First-principles data

formula  space group  system  functional  result
Ge1 In2 Mg1 N4  I-42m, No. 121  biaxial ε∥ = -0.5%, (100) plane  PET-OMAD-S (machine-learned potential)  lowest Γ-point phonon frequency excluding acoustic modes (imaginary reported as negative) 132.3 cm⁻¹
MgHfN2  R-3m  -  DFT (r2SCAN)  lowest Γ-point phonon frequency excluding acoustic modes (imaginary reported as negative) 162.8 cm⁻¹; mean phonon thermal conductivity κph at a temperature of 300 K 20.35 W/mK; κL perpendicular to c at 300 K 23.46 W/mK; c-axis lattice thermal conductivity at 300 K 14.11 W/mK; orientation-averaged phonon thermal conductivity at 300 K for isotopically pure material 20.71 W/mK